{"compound": "baddeleyite-type HfO2", "system": "(001) face, film thickness 5.3 Å", "method": "HSE06+D3(BJ)", "electron affinity [eV]": 2.24, "measured": "HfO2 (phase not stated): electron affinity 2.5 eV"}
{"compound": "monoclinic W2S3Se", "space_group": "#6", "system": "sheet, 2 monolayers", "method": "rev-vdW-DF2", "remark": "doubtful", "electron affinity [eV]": 4.08}
{"compound": "trigonal GeSi2", "space_group": "#164", "system": "(11-20) face, slab thickness 3.9 Å, H-passivated", "method": "SCAN", "electron affinity [eV]": 2.90}
{"compound": "tetragonal AlGaScN3", "space_group": "#107", "system": "(110) face, film thickness 8.6 Å", "method": "DFT (PBEsol)", "electron affinity [eV]": 2.61}